First-principles data

C49 TiSi2 (Cmcm), (001) surface, 8.9 Å film / r²SCAN (remark: doubtful: it includes the strain energy of another functional's geometry) / γ_surf: 1.66 J m-2
LiAgF2 (Pmn21, #31) / GGA-PBE / average volume per atom: 13.5 Å3/atom
GaTe, sheet / GGA-PBE / unit cell dimension a: 4.135 angstrom / unit-cell edge length b: 7.156 angstrom / mean nearest-neighbour (NN) spacing: 2.587 angstrom / thickness t measured between outermost atomic centres: 5.017 angstrom / mean interatomic distance between tellurium and its 3 nearest neighbouring atoms: 2.705 angstrom
HfNbCN (R3m, #160) / rev-vdW-DF2 / average DOS within approximately ±0.2 eV of the Fermi level: 0.320 states/eV per atom / Fermi-surface average of vF: 6.945 10⁵ m/s
MgSiN2 (R-3m), (11-20) surface, 7.1 Å film / r2SCAN+rVV10 (remark: doubtful: it includes the strain energy of another functional's geometry) / γ_surf: 2.88 J m-2
TaNbO5(010) (Cm, #8), film 5.8 angstroms in thickness / vdW-DF-C09 / VBM depth below vacuum: 6.03 eV
ScTaInC (P63mc, #186), point defect V_Sc^0, biaxial ε∥ = +0.8% on (0001), 32 atoms/cell / GGA-PBE / average DOS within approximately ±0.4 eV of the Fermi level: 0.424 states/eV per atom
HfSTe (P-6m2, #187), point defect Te_S^0, simulation box of 24 atoms / LDA / average DOS within approximately ±0.4 eV of the Fermi level: 0.558 states/eV per atom
Ca3MgCl8 (C2/m, #12) / r2SCAN+rVV10 / ΔE_mix vs. P-3m1 MgCl2 and P-3m1 CaCl2: 15.30 meV per atom
NbP(110) (I41md, #109), film 5.9 angstroms in thickness / GGA-PBEsol / γ_surf: 2.49 J m-2
Al5P3As2 (R3m, #160) / rSCAN / orientationally averaged effective hole mass (harmonic average): 0.322 m0
AlTaO4 (I41md), (110) surface, 6.9 Å film / r²SCAN / electron affinity: 4.42 eV
InGaZnO4 (R3m, #160), point defect Si_Ga, 1 in every 4 substituted / GGA-PBEsol / unit cell dimension a: 3.314 angstrom / c lattice constant: 25.62 angstrom / avg. dopant–NN distance (5 neighbors): 1.764 angstrom / change in cell volume per atom: -0.365 %
IrNiGeSi (Pmm2, #25) / GGA-PBEsol / lowest zone-centre optic mode frequency (negative when imaginary): 95.92 cm^-1
HfTiGe2Si2(110) (F222, #22), film 6.5 angstroms in thickness / GGA-PBE / vacuum work function: 4.57 eV
SnPbSi6 (R3m, #160) / GGA-PBE / unit cell dimension a: 8.221 angstrom / c lattice constant: 9.957 angstrom